DFT results

Na8OBr3Cl3 [R-3m]
functional: r2SCAN+rVV10
mean atoms-in-molecules (AIM) basin volume for Na: 9.4 Å3
mean atoms-in-molecules (AIM) basin volume for O: 23.1 Å3
mean atoms-in-molecules (AIM) basin volume for Br: 42.3 Å3
mean atoms-in-molecules (AIM) basin volume for Cl: 37.0 Å3